Calculated properties

Within WC, Sn2PbSi3C4Ge2 (space group P1) (remark: doubtful: it includes the strain energy of another functional's geometry) is found to have a ΔE_mix vs. Cm Sn3Si3C4Ge2 and Cm Pb3Si3C4Ge2 of 31.68 meV per atom.